{"formula": "a-InGaZnO₄ model prepared by cooling at 3 K/ps", "case": "Ga atom (bonded to 5 O; 3.50 Å from the defect) at an O vacancy (charge 0; the missing O was bonded to 1 In, 1 Ga and 2 Zn; nearest metals In at 1.5 Å, Ga at 1.8 Å, Zn at 2.2 Å, Zn at 2.7 Å and Ga at 3.5 Å)", "xc": "LAK on r2SCAN geometries", "remark": "such values missed their lab check; a learned potential made the glass; includes a lasting rearrangement of the glass", "gallium-71 quadrupolar coupling C_Q [MHz]": -11.0}